Within PBEsol + Landauer transport, the hcp Ru(0001) / 7.1 N atoms per nm² / fcc Rh(111) junction (bottom-to-top order, ≤0.3% strain, close-packed directions aligned) (remark: the same calculation in r2SCAN missed its lab check on sharp joins of pure metals; an idealized interface) is found to have a resistance–area product (RA) of 0.825 fΩ m², a mean electron reflectivity seen from the lower Ru of 56.5 %, a mean reflection coefficient for electrons arriving from the top Rh layer of 65.8 % and a Landauer conductance per unit area of 0.7416 ×10¹⁵ S/m².
the C11b MoSi2 (-1 1 -10)/(1 0 1) 56° asymmetric grain boundary was studied in LAK + Landauer transport (remark: the same calculation in r2SCAN missed its lab check on pure metals' clean boundaries; a form of nearly equal energy has another resistance; sensitive to the cell, as the crystal has few channels), where its resistance–area product (RA) equals 28.6 fΩ m², its electron reflection coefficient R (mean), (-1 1 -10) side incidence equals 76.6 %, its electron reflection coefficient R (mean), (1 0 1) side incidence equals 76.3 % and its Landauer conductance per unit area equals 0.02674 ×10¹⁵ S/m².
the fcc Ir(111) / δ-Ni2Si(010) junction (sequence from the lowest layer up, 11:2 near-coincidence of surface cells, strains within 2%, 1° rotation between one crystal's close-packed rows and the next's) was studied in PBEsol + Landauer transport (remark: the same calculation in r2SCAN missed its lab check on sharp joins of pure metals; an idealized interface), where its resistance–area product (RA) equals 1.15 fΩ m², its mean electron reflectivity seen from the lower Ir equals 75.9 %, its average electron reflection probability on incidence from the upper Ni2Si equals 30.3 % and its Landauer conductance per unit area equals 0.4629 ×10¹⁵ S/m².
the fcc Cu Σ3 [1-10] ATGB with (55-1)/(117) planes was studied in PBEsol + Landauer transport (remark: the same calculation in r2SCAN missed its lab check), where its resistance–area product (RA) equals 0.105 fΩ m², its electron reflection coefficient R (mean), (55-1) side incidence equals 12.3 %, its electron reflection coefficient R (mean), (117) side incidence equals 9.18 % and its Landauer conductance per unit area equals 1.024 ×10¹⁵ S/m².
the asymmetric 71° grain boundary (0 0 1)/(-2 0 1) in δ-Ni2Si was studied in PBEsol + Landauer transport (remark: the same calculation in r2SCAN missed its lab check on pure metals' clean boundaries; may not be converged), where its resistance–area product (RA) equals 1.62 fΩ m², its electron reflection coefficient R (mean), (0 0 1) side incidence equals 48.1 %, its electron reflection coefficient R (mean), (-2 0 1) side incidence equals 53.6 % and its Landauer conductance per unit area equals 0.3134 ×10¹⁵ S/m².
Within PBEsol+SOC + Landauer transport, the Σ19 (116)[1-10] symmetric tilt grain boundary in CsCl-type IrAl (remark: the same calculation in r2SCAN missed its lab check on pure metals' clean boundaries) is found to have a resistance–area product (RA) of 5.23 fΩ m², a R̄ of 62.4 % and a Landauer conductance per unit area of 0.1193 ×10¹⁵ S/m².
Within PBEsol+SOC + Landauer transport, the rocksalt-ZrN(001)/fcc-Ir(111) interface (sequence from the lowest layer up, 3:5 near-coincidence of surface cells, strains within 1.3%, 14° rotation between one crystal's close-packed rows and the next's) (remark: the same calculation in r2SCAN missed its lab check on sharp joins of pure metals; an idealized interface) is found to have a resistance–area product (RA) of 8.24 fΩ m², a mode-averaged reflection probability of electrons injected from the bottom ZrN electrode of 89.2 %, a mean reflection coefficient for electrons arriving from the top Ir layer of 94.0 % and a Landauer conductance per unit area of 0.1111 ×10¹⁵ S/m².
Within r2SCAN + Landauer transport, the asymmetrical 35° grain boundary (7 -9 2 13)/(-5 -1 6 17) of hcp Ru (remark: this method missed its lab check) is found to have a resistance–area product (RA) of 0.708 fΩ m², an electron reflection coefficient R (mean), (7 -9 2 13) side incidence of 54.8 %, an electron reflection coefficient R (mean), (-5 -1 6 17) side incidence of 55.7 % and a Landauer conductance per unit area of 0.7805 ×10¹⁵ S/m².